Compound	Space group	System	Method	Remark	Result
IrCu3Al3	R3m	-	DFT (r2SCAN)	-	V/N 13.4 Å^3/atom
Mg5S3Se2	Cm, No. 8	-	SevenNet-0 (machine-learned potential)	-	formation energy from the elements -1.35 eV per atom
V2S3	R-3c, No. 167	-	AM05	doubtful: it includes the strain energy of another functional's geometry	formation energy from the elements -1.00 eV per atom
AlSiO3	P-31m, No. 162	-1% uniaxial deformation along [1-100]	DFT (PBEsol)	doubtful	conduction-band effective mass 1.09 m₀
TaAg6Al5	Cmmm, No. 65	-	MACE-MPA-0 (machine-learned potential)	-	formation energy from the elements 0.06 eV per atom
Pd4AuCuSn2	Pmmm, No. 47	-4.5% (001) biaxial strain, out-of-plane dimension fixed	DFT (r2SCAN)	-	nearest-neighbor distance averaged over all atoms 2.687 Å; minimum first-shell distance around Sn 2.689 Å; longest Sn bond length in the first coordination shell 2.874 Å
HfTiSiGe	P21/m, No. 11	-	PBEsol+SOC	-	DOS within ~0.2 eV of EF 0.383 states/eV per atom
K2GeBr6	I4/m, No. 87	-	DFT (PBEsol)	-	G_VRH 5.04 GPa; Young's modulus E in the Hill approximation 13.48 GPa; C11 22.69 GPa; C12 5.86 GPa; C13 11.60 GPa
Os4Pd5	I4/mmm, No. 139	-	PET-OMat-S (machine-learned potential)	-	frequency of the lowest Γ-point optical mode (negative values denote imaginary frequencies) 83.75 cm^-1
TaMoIr6	P-6m2	-	MACE-MPA-0 (machine-learned potential)	-	V/N 14.8 Å^3/atom
ZrRhPdAg	Pmmm, No. 47	cell parameters taken from ZrRhPdCu	DFT (PBEsol)	-	DOS within ~0.2 eV of EF 0.191 states/eV per atom; mean Fermi speed 4.167 10⁵ m/s; G_VRH 110.6 GPa; Young's modulus E in the Hill approximation 291.1 GPa; VRH Poisson's ratio 0.316; polycrystalline longitudinal sound velocity 5.981 km/s
wurtzite-stannite Cu2ZnGeS4	Pmn21	+1.6% uniaxial strain along [010], other dimensions held	MACE-MPA-0+D3(BJ) (machine-learned potential)	-	strain-induced change in total energy 1.742 meV/atom; applied uniaxial stress (σ > 0 for tension) 1.885 GPa